DFT results

[r²SCAN+rVV10] Pb3SnTe4 in #221 (remark: doubtful: the cell and its end members may not have kept one structure): ΔH_mix relative to SnTe (Fm-3m) and PbTe (Fm-3m) = 5.369 meV/atom
[r²SCAN+rVV10] PbSn3Te4 in #221 (remark: doubtful: the cell and its end members may not have kept one structure): ΔH_mix relative to SnTe (Fm-3m) and PbTe (Fm-3m) = 5.685 meV/atom